Within PET-OMAD-S+D3(BJ) (machine-learned potential), a two-dimensional (2D) nanosheet of MoWS2Te2 (Cm) (2-layer slab) is found to have a cleavage energy of 0.88 J/m2.